Computed values

[r2SCAN+rVV10] monoclinic La6As3P2Te (C2/m, monoclinic): states at the Fermi level = 0.21 per eV per atom
[DFT (r2SCAN)] La4MgSn12 (Im-3m): electrons per atom (filled shells, Sn 5p) = 2.5, band centre from the Fermi level (filled shells, Sn 5p) = -2.90 eV
[r2SCAN+U+rVV10] tetragonal Ca2CuO2Br2 (I4/mmm, tetragonal): energy above hull = 0.0 meV/atom, density = 4.38 g/cm³
[r2SCAN+rVV10] YSc6Te8 (Fm-3m): band centre from the Fermi level (filled shells, Te 5p) = -4.18 eV
[r2SCAN shifted to the HSE06 gap] trigonal YBiWO6 (P-31c, trigonal): refractive index at 589 nm (across c) = 2.46, refractive index at 589 nm (along c) = 2.41
[DFT (r2SCAN)] Ti6NiPd5 (C2/m): electrons per atom (filled shells, Ti 3d) = 2.8, band centre from the Fermi level (filled shells, Ti 3d) = -1.81 eV, electrons per atom (filled shells, Ni 3d) = 8.8, band centre from the Fermi level (filled shells, Ni 3d) = -2.07 eV, electrons per atom (filled shells, Pd 4d) = 9.2, band centre from the Fermi level (filled shells, Pd 4d) = -3.93 eV
[DFT (r2SCAN)] monoclinic Ta2Nb3W2 (C2/m, monoclinic): resistivity times mean free path along worst axis = 7.45 ×10⁻¹⁶ Ω m²
[r2SCAN+rVV10] BaAg2ScSe4 (I222): unscreened plasma energy of free electrons = 2.14 eV, least unscreened plasma energy over polarisations = 1.95 eV, lowest plasmon = 11.21 eV, sunlight absorbed by an opaque piece = 76 %, daylight through a 10 nm film = 81 %, width of hyperbolic range = 0.00 eV